Computed values

- CsZnTlCl4 [I4mm]: PET-MAD-S 1.6 (machine-learned potential) lowest optical phonon frequency at Γ (imaginary shown as negative) 23.18 cm⁻¹
- Ru₂La₂GeSi [P4mm], external pressure of 2 GPa: DFT (PBEsol) lowest optical phonon frequency at Γ (imaginary shown as negative) 98.16 cm⁻¹
- Mg2Pt4Ag2B [I4/mmm]: DFT (PBEsol) lowest optical phonon frequency at Γ (imaginary shown as negative) 63.28 cm⁻¹, phonon-limited in-plane resistivity ρ_ab at 300 K 9.391 μΩ cm, ρ_ph(300 K) along c 6.123 μΩ cm, electron-phonon coupling constant λ 0.188, 300 K electron mean free path 20.59 nm
- Cu₂Ge₃S₂Se₃ [R3m], external pressure of 0.5 GPa: PET-OMat-S (machine-learned potential) lowest optical phonon frequency at Γ (imaginary shown as negative) -69.91 cm⁻¹